Calculated properties

cubic Mn₄Rh₄CoIr₃Si₄ (P4̄3m); MACE-MPA-0 (machine-learned potential); formation energy: -0.5 eV per atom